Simulation summary

HSE predicts that a vacancy–Ge defect pair (V_Si–Ge_Si) in 4H-silicon carbide (remark: Ge_Si–v_Si can rearrange into a lower defect; v_Si(-4) may not be converged; v_Si can rearrange into a lower defect) has a binding energy (positive if they attract) (Fermi level at the conduction band's bottom) of -0.09 eV.